YCo2NiGa4 (#166) was studied in GGA-PBEsol, where its incompressibility equals 124 GPa.
Within SevenNet-l3i5 (machine-learned potential), RuCu2Al3 (P-3m1) is found to have an incompressibility of 149 GPa.